## Pt5S3Se5Te2 (P3m1, #156), at p = 8 GPa
HSE06+D3(BJ) results
volume: 17.5 Å³/atom

## MoN (P63/mmc), +2.4% biaxial strain in the (11-20) plane
HISS results
calculated band gap: 0.00 eV
experiment: unstrained MoN (phase not stated): band gap = 0 eV (a metal, no gap)